crystal, space group, system, theory, remark, result
amorphous Ga-Zn oxide (Ga:Zn = 1:2), -, "O atom (bonded to 4 Zn; 2.47 Å from the defect) at an O vacancy holding two H (charge 0; as two H on metals; the missing O was bonded to 1 Ga and 3 Zn; nearest metals Zn at 2.0 Å, Ga at 2.2 Å, Zn at 2.3 Å, Zn at 2.3 Å and Ga at 3.3 Å)", r2SCAN, not checked against measurements; a learned potential made the glass; with the core hole its sign may differ, "O 1s XPS binding energy shift (initial-state approximation) referenced to the mean of all O sites in the defect-free film -0.11 eV; O 1s binding energy shift in the initial-state approximation, relative to the same atom without the defect -0.11 eV"
a shorted capacitor of tetragonal (P4mm) KNbO3 (001) between Rh-ended RhAl(001) electrodes, -, "16 cation planes thick, ending in NbO2 below and KO above, CsCl-type RhAl strained to fit the film, abrupt single-domain model, polarized toward the top interface, reached by spontaneous reversal from the opposite polarity", r2SCAN+rVV10, "the same calculation in HSE06 missed its lab check; the electrode is strained by up to 5.6%; sensitive to the k-mesh; carriers spilled into the film in r2SCAN+rVV10, so barriers and fields reflect a pinned band edge, not the interface", n-type SBH (polarization away from the interface) 0.01 eV; electron injection barrier at the electrode to which the polarization points -0.20 eV; EF − EV at the interface that the polarisation points away from 1.97 eV; φBp at the interface where P points from the film into the electrode 2.18 eV
β-Ga2O3, C2/m, "Pt on Ga's site, charge 0, spin 1/2, on the Ga site with 6 O at a mean 2.00 Å, about C1 symmetry, nucleus: O with 3 Ga at 1.84 to 2.01 Å and 1 Pt at 2.29 Å, 2.29 Å from the atom with the most spin", PBEsol on HSE06 geometries, -, isotropic ¹⁷O HFCC -97.2 MHz; ¹⁷O dipolar hyperfine coupling T (A∥ = a_iso + 2T) -21.9 MHz; quadrupolar coupling constant χ of oxygen-17 -2.38 MHz; net spin within the atom's Voronoi cell 0.145 electrons
4H-SiC, P63mc, "B on C's site next to Ge on Si's site, 4H polytype, charge 0, spin 1/2, on the hexagonal site of Si and the quasi-cubic site of C, about C1 symmetry, nucleus: Si with 3 C at 1.87 to 1.90 Å and 1 B at 1.98 Å, 1.98 Å from the atom with the most spin", r2SCAN on HSE06 geometries, -, net spin within the atom's Voronoi cell 0.075 electrons